a-InGaZnO4 at a low density of 5.53 g/cm³, O atom (neighbours Ga at 1.80 Å (which has 3 O), Zn at 2.20 Å (5 O), In at 2.22 Å (5 O), In at 2.40 Å (6 O); 2.51 Å from the defect) at an O vacancy (charge +2; the missing O was bonded to 2 In, 1 Ga and 1 Zn; nearest metals Ga at 2.2 Å, In at 2.3 Å, In at 2.6 Å, Zn at 3.7 Å and Zn at 3.7 Å), broadened by 1 eV, energy scale aligned to the experimental peak of ZnO by r2SCAN with a full core hole (remark: such values missed their lab check; a learned potential made the glass; includes a lasting rearrangement of the glass) -> O K-edge XANES onset energy at σ = 0.25 Mb 531.13 eV, O K-edge absorption centroid position in the 528–548 eV window 537.96 eV, photon energy of the 1st of 2 absorption maxima at the oxygen K edge 532.8 eV, O K-edge NEXAFS peak energy (2nd peak out of 2) 538.0 eV
gaseous IrH3⁻, anion of: iridium trihydride by ωB97M-V//ωB97X-D3(BJ) -> spin multiplicity of the ground state 2
gas-phase reaction Zn(iPr-amd)2 + H2O → Zn(OH)(iPr-amd) + HiPr-amd, iPr-amd: N,N'-diisopropylacetamidinato by ωB97M-V//PBE0-D3(BJ) (remark: not checked against measurements) -> ΔH_rxn at 298 K 49.3 kJ/mol, free energy change ΔG for the reaction at 298 K, 1 bar 32 kJ/mol, free energy change ΔG for the reaction at 500 K, 1 bar 17 kJ/mol, free energy change ΔG for the reaction at 700 K, 1 bar 2 kJ/mol
Lu2CoGa8 in P4/mmm, r2SCAN structure by r2SCAN + SOC + Boltzmann transport with a constant mean free path (remark: the same calculation in r2SCAN missed its lab check; so anisotropic that a polycrystal's value can lie far from the mean) -> single-band carrier concentration at 295 K from the absolute value of the mean RH 2.37 ×10²² cm⁻³, Hall mobility μH at 295 K per nanometer of mean free path 1.87 cm2/V·s